{"compound": "BaAg2Sn3", "space_group": "P6/mmm, no. 191", "method": "SevenNet-l3i5 (machine-learned potential)", "volume [Å³/atom]": 28}